First-principles data

PbNb2O6 (space group C2/m, monoclinic), (001) in-plane biaxial strain of -1.5% by HSE06 -> distance from lead to the furthest atom in its first coordination sphere 2.545 angstrom, lattice strain perpendicular to the (001) planes 1.443 %